Simulation summary

Task: estimate the LDA on r2SCAN+rVV10 geometries result for tungsten substituted on the hafnium site at the 180° domain wall on (010) in ferroelectric Pca2_1 Hf0.5Zr0.5O2 (opposite sign of tetragonal distortion in the two domains, no polar-layer offset, local Pbca structure, cations layered along [001], defect of charge +2 at fractional coordinates (0, 0, 0) of the paraelectric parent, wall area 53 Å² per defect) (remark: not checked against measurements; uncorrected for its images' field, which can attract the wall).
Answer: binding energy of the defect to the domain wall, positive for attraction -0.010 eV and magnitude of ΔE between the domains on either side of the wall 0.001 eV